α-cristobalite SiO₂(101) surface with 4.9 single silanol groups/nm², reaction O-In(NMe2)2* + H2O → O-In(NMe2)(OH)* + HNMe2 (co-reactant's ligand exchange; following O-H* + In(NMe2)3 → O-In(NMe2)2* + HNMe2; the grafted In is bonded to one O and one OH of the surface), 1.63 nm² cell by r2SCAN+rVV10 (remark: the starting surface has a lower form) → highest occupied level of the slab (before the step, relative to vacuum) -5.60 eV, lowest unoccupied level of the slab (before the step, relative to vacuum) -1.86 eV, change in the cell's outward dipole (at the transition state, from the surface before the step) -0.14 e Å